tetragonal PtCdIn (P4/nmm, No. 129)
functional: HSE
atomic volume: 22 Å³ per atom

cubic NaSrTiNbO<sub>6</sub> (F-43m, No. 216)
functional: HSE
atomic volume: 12 Å³ per atom

monoclinic Ni<sub>2</sub>BiSbAs<sub>2</sub> (P2<sub>1</sub>, No. 4)
functional: r²SCAN
atomic volume: 19 Å³ per atom

tetragonal cadmium aluminate (P-42m, No. 111)
functional: r²SCAN
atomic volume: 13 Å³ per atom

C8H9NOSe (P-1), at 1.5 GPa
functional: HSE06+D3(BJ)
atomic volume: 9 Å³ per atom

Ba4SnBr10 (I4/m)
functional: GGA-PBEsol
atomic volume: 35 Å³ per atom

tetragonal NpIr<sub>2</sub>Si<sub>2</sub> (P4/nmm, No. 129), +2.25% strain applied along the [001] axis
functional: MS-PBEl
remark: not the ground state
atomic volume: 17 Å³ per atom

pyrite-type zinc peroxide, -1.5% strain applied along the [111] axis
functional: GGA-PBEsol
atomic volume: 10 Å³ per atom